Calculated properties

| Crystal | Space group | Functional | Result |
|---|---|---|---|
| Rb5Li6B11O22 | C2, No. 5 | r2SCAN | stiffness coefficient c44 29.2 GPa; stiffness coefficient c55 24.0 GPa; stiffness coefficient c66 27.7 GPa; stiffness coefficient c15 15.3 GPa; stiffness coefficient c25 3.5 GPa; stiffness coefficient c35 13.5 GPa |
| Sr4InSi3 | Pmm2 | r2SCAN | stiffness coefficient c44 27.4 GPa; stiffness coefficient c55 28.0 GPa; stiffness coefficient c66 41.0 GPa |
| LaAu8Al2 | P-1, No. 2 | r2SCAN | stiffness coefficient c24 -5.3 GPa; stiffness coefficient c25 3.0 GPa; stiffness coefficient c26 -7.4 GPa; stiffness coefficient c34 9.6 GPa; stiffness coefficient c35 5.8 GPa; stiffness coefficient c36 -3.3 GPa |
| FeAs2 | Pnnm | r2SCAN | stiffness coefficient c44 86.2 GPa; stiffness coefficient c55 152 GPa; stiffness coefficient c66 164 GPa |